Computed values

amorphous WO3 with 4.1 OH per nm² (a model of tungsten's native oxide), carrying the product of O-H* + Ru(cymene)(chd) → O-Ru(chd)(cymene·H)*, H2 adsorbed, simulation cell cross-section 1.46 nm²; transition-state theory on ωB97M-V//r2SCAN+rVV10 (remark: not checked against measurements; one patch of a glass that a learned potential made); 150 °C rate constant for desorption as the intact molecule, as log10(k/s⁻¹): 12.3; 250 °C rate constant for desorption as the intact molecule, as log10(k/s⁻¹): 12.3; 350 °C rate constant for desorption as the intact molecule, as log10(k/s⁻¹): 12.2; 450 °C rate constant for desorption as the intact molecule, as log10(k/s⁻¹): 12.2